Simulation summary

| crystal | space group | system | method | meta-GGA (r2SCAN) adsorption energy for *F [eV] |
|---|---|---|---|---|
| Zr₁₂Au₄C₉Bi₆ | P-31m | (0001) face, slab: large | r²SCAN | 0.64 |